{"compound": "orthorhombic barium copper phosphide BaCu2P4", "space_group": "Fddd", "system": "(0 1 0) slab, 12.6 Å thick film", "method": "r2SCAN+SOC", "work function φ [eV]": 3.61}